Computed values

MnMg₂Se₃ (space group Imm2, no. 44)
functional: HSE
largest local magnetic moment (spin contribution): 4.475 μB

LaCaPTe (space group R3m, no. 160)
functional: GGA-PBEsol
elastic-constant Debye temperature T_D: 279.5 K

Chevrel-phase Mo₃S₄, [11̄00] axis strained uniaxially by -1.5%
functional: HSE
calculated band-gap energy: 0.00 eV
measured: unstrained Mo3S4 (Mo6PbS8 type, R-3): band gap = 0 eV (a metal, no gap)

cinnabar (HgS) (space group P3221), at 1 GPa
functional: rev-vdW-DF2
calculated band-gap energy: 1.01 eV
measured: HgS (red HgS, P3121) at ambient pressure: band gap = 2.1 eV

Ga₃Pt₅ (space group Pbam, no. 55)
functional: LDA (VWN)
calculated band-gap energy: 0.00 eV

Cs2CrClBr5 (space group I4mm), spins alternating (110) planes
functional: GGA-PBEsol
mean atomic volume: 31.6 Å³/atom

La4AsSe7 (space group P-4m2)
functional: HSE
calculated band-gap energy: 0.00 eV

Ag₃SCl₂ (space group Immm, no. 71)
functional: r²SCAN
mean atomic volume: 20.2 Å³/atom

AuPd₃Zr₄ (space group Pm, no. 6)
functional: HSE
E_f: -0.70 eV atom⁻¹

TmCsS₂ (space group R3̄m, no. 166), +2% (0001) biaxial strain, out-of-plane dimension fixed
functional: r2SCANh
calculated band-gap energy: 0.00 eV

TiHfO₄ (space group Pm, no. 6)
functional: HSEsol
calculated band-gap energy: 3.86 eV
measured: TiHfO4 (orthorhombic, Pbcn): optical gap = 3.42 eV (film, annealed, indirect allowed transition, XPS Hf:Ti 0.38:0.62, optical absorption)

AlPd₈ (space group I4/mmm, no. 139)
functional: EAM (force field)
Voigt–Reuss–Hill shear modulus: 45.56 GPa
VRH-averaged elastic modulus E: 125.6 GPa
polycrystalline Poisson's ratio ν (Hill average): 0.378
longitudinal wave speed c_L in a polycrystal: 4.627 km/s
S-wave velocity of the polycrystalline material: 2.048 km/s
elastic-constant Debye temperature T_D: 279.5 K